{"compound": "Ag2MgS4Sn", "space_group": "P-42m", "method": "rVV10", "remark": "without LO-TO splitting", "maximum zone-center phonon frequency (no LO-TO splitting) [cm⁻¹]": 334}
{"compound": "CdHg3Zn2Te6", "space_group": "P3m1", "method": "Stillinger-Weber (force field)", "remark": "without LO-TO splitting", "maximum zone-center phonon frequency (no LO-TO splitting) [cm⁻¹]": 264}
{"compound": "ordered YSc0.5Ga0.5N2", "space_group": "Pmmm", "system": "lattice parameters set to Y2ScInN4 values", "method": "r2SCAN", "remark": "without LO-TO splitting", "maximum zone-center phonon frequency (no LO-TO splitting) [cm⁻¹]": 607}
{"compound": "Bi2SnZn", "space_group": "I-42d", "system": "uniaxial strain ε = -1.5% along [001]", "method": "r2SCAN", "remark": "without LO-TO splitting", "maximum zone-center phonon frequency (no LO-TO splitting) [cm⁻¹]": 170}
{"compound": "AsCuIn2Te2", "space_group": "I-4m2", "method": "vdW-DF2", "remark": "without LO-TO splitting", "maximum zone-center phonon frequency (no LO-TO splitting) [cm⁻¹]": 178}
{"compound": "AgAl3Si2Zr3", "space_group": "P-62m", "method": "PET-OMat-S (machine-learned potential)", "remark": "without LO-TO splitting", "maximum zone-center phonon frequency (no LO-TO splitting) [cm⁻¹]": 347}
{"compound": "Sr4Po3S", "space_group": "Pm-3m", "method": "PBEsol", "remark": "without LO-TO splitting", "maximum zone-center phonon frequency (no LO-TO splitting) [cm⁻¹]": 138}
{"compound": "ordered Zn0.2Cd0.8S0.4Se0.6", "space_group": "R3m", "system": "biaxial ε∥ = -1%, (0001) plane", "method": "PBEsol", "remark": "without LO-TO splitting", "maximum zone-center phonon frequency (no LO-TO splitting) [cm⁻¹]": 295}
{"compound": "Ga2Ge3InLa3Y3", "space_group": "C2", "system": "(001)-plane biaxial strain: +3%, cell clamped out of plane", "method": "r2SCAN", "remark": "without LO-TO splitting", "maximum zone-center phonon frequency (no LO-TO splitting) [cm⁻¹]": 169}
{"compound": "Cl6In2PbSr", "space_group": "R3", "method": "r2SCAN", "remark": "without LO-TO splitting", "maximum zone-center phonon frequency (no LO-TO splitting) [cm⁻¹]": 237}
{"compound": "CuF3", "space_group": "R-3c", "system": "(10-10)-plane biaxial strain: +2.4%, cell clamped out of plane", "method": "WC", "remark": "doubtful: the pseudopotential, basis or grid may have caused an error; without LO-TO splitting", "maximum zone-center phonon frequency (no LO-TO splitting) [cm⁻¹]": 535}
{"compound": "La2TlO4F", "space_group": "C2/m", "method": "r2SCAN", "remark": "without LO-TO splitting", "maximum zone-center phonon frequency (no LO-TO splitting) [cm⁻¹]": 484}
{"compound": "BNS2Y4", "space_group": "P2/m", "method": "PBEsol", "remark": "without LO-TO splitting", "maximum zone-center phonon frequency (no LO-TO splitting) [cm⁻¹]": 507}
{"compound": "VPt2S3Se3", "space_group": "P3m1", "method": "r2SCAN+rVV10", "remark": "without LO-TO splitting", "maximum zone-center phonon frequency (no LO-TO splitting) [cm⁻¹]": 343}
{"compound": "ZrNbSn2Sb2", "space_group": "P4mm", "system": "on the lattice of ZrNbGe2Sb2", "method": "HSE06", "remark": "without LO-TO splitting", "maximum zone-center phonon frequency (no LO-TO splitting) [cm⁻¹]": 286}
{"compound": "In2MgSe4", "space_group": "I-42m", "system": "biaxial ε∥ = +0.8%, (110) plane", "method": "PBEsol", "remark": "without LO-TO splitting", "maximum zone-center phonon frequency (no LO-TO splitting) [cm⁻¹]": 278}